Computed values

Calculations on an F atom (bonded to Si, and to Hf of the surface) of intact adsorbed SiF2 on hydroxylated monoclinic HfO2(-111), with 2.3 terminal OH and 2.3 bridging OH per nm² (coverage 0.76 per nm²) with PBEsol ΔSCF on r²SCAN+rVV10 geometries (remark: its lab check passed, but had no case like this) yield a F 1s BE (vs. E_vac of the adsorbate-free surface, one-point calibration to experiment) of 691.19 eV.